When AlAu6Ti2 (P4_2/mnm) is calculated with DFT-r2SCAN, the electric field gradient Vzz at Ti is -1.24 ×10²¹ V/m², the electric field gradient asymmetry η at the titanium nucleus is 0.33, the Ti quadrupolar coupling constant CQ (absolute value) is 7.40 MHz, the highest-frequency Ti NQR line is 1.57 MHz, the electric field gradient Vzz at Al is -0.86 ×10²¹ V/m² and the electric field gradient asymmetry η at the aluminum nucleus is 0.38. When Hf6FeGe2 (P-62m) is calculated with DFT-r2SCAN, the DOS at the Fermi level is 0.79 per eV per atom. We ran DFT-r2SCAN on Sr2MgIr3Ga4 (P-4m2) and found that its unscreened free-electron (Drude) plasma energy is 3.76 eV, its smallest principal Drude plasma energy ħω_p is 2.73 eV, its lowest volume plasmon energy Ep is 13.53 eV, its plasmonic quality factor −ε1/ε2 at 633 nm is 0.34, its percentage of solar radiation absorbed by an opaque slab is 36 % and its VLT (10 nm film) is 27 %. When Ta4CuSi (I422) is calculated with DFT-r2SCAN, the ρλ along the worst axis is 25.6 ×10⁻¹⁶ Ω m². When ZrMoC2 (R-3m) is calculated with DFT-r2SCAN (remark: metallic, and in good metals electrons carry most of the heat), the Pugh's ratio B/G is 1.44, the speed of sound (longitudinal) is 8.54 km/s, the sound velocity vT (shear mode) is 5.13 km/s, the mean sound velocity vm is 5.67 km/s, the θ_Debye is 748 K and the minimum phonon thermal conductivity is 2.1 W m-1 K-1. When V3LaO9 (P2_1/m) is calculated with DFT-r2SCAN, the number of electrons in occupied 5d states per La atom is 1.0, the band center ε_5d − E_VBM of occupied La states is -2.82 eV, the number of electrons in occupied 4f states per La atom is 0.2, the band center ε_4f − E_VBM of occupied La states is -1.86 eV, the number of electrons in occupied 3d states per V atom is 2.9 and the band center ε_3d − E_VBM of occupied V states is -3.14 eV. We ran r²SCAN+U on Na3CoAsO7B (P2_1/m) and found that its convex hull distance ΔE_hull is 50 meV atom⁻¹ and its calculated density is 3.61 g/cm³. We ran DFT-r2SCAN on Ru6PdP4 (P-6m2) and found that its Drude plasma frequency is 2.34 eV, its RMS Fermi velocity is 1.99 ×10⁵ m/s, its interconnect figure of merit ρλ is 22.4 ×10⁻¹⁶ Ω m², its minimum plasma frequency is 2.15 eV, its largest principal plasma frequency is 2.69 eV and its product of bulk resistivity and mean free path (ρ0λ) along the optimal axis is 17.7 ×10⁻¹⁶ Ω m².